alpha-Na2IrO3, +2.25% uniaxial strain along [100], other dimensions held by PBE => net spin moment 0.2 Bohr magnetons per atom
TiMn2Ir5B2 (space group P4/mbm, No. 127) by PBE => net spin moment 0.0 Bohr magnetons per atom
ZrCoH3 (space group Cmcm, No. 63), +1.12% shear strain between [001] and [010] by PBE => net spin moment 0.2 Bohr magnetons per atom
CrTiZrN3 (space group P3m1) by r2SCAN => net spin moment 0.4 Bohr magnetons per atom
HfVS4 (space group P-3m1, No. 164), -2.4% biaxial strain in the (0001) plane by rev-vdW-DF2 (remark: doubtful) => net spin moment 0.2 Bohr magnetons per atom
Fe2CuNi (space group R-3m, No. 166) by vdW-DF-cx => net spin moment 1.4 Bohr magnetons per atom
Sr4NiV2O10 (space group I4/mmm, No. 139) by PBE+U => net spin moment 0.1 Bohr magnetons per atom
MnTe (space group R-3m, No. 166) by BLYP => net spin moment 0.0 Bohr magnetons per atom